DFT results

1. hexagonal Pt2Si3(0001)/hexagonal V2AlC(0001) stack: r2SCAN+rVV10 work of separation 4.35 J/m², shortest distance across 2.39 Å, contact potential -0.41 eV
2. largely disordered MgRe/a-ZrO2 stack, interfacial oxygen 2 nm⁻²: r2SCAN with HSE06 band edges (remark: a learned potential made the glass; doubtful) hole barrier 4.355 eV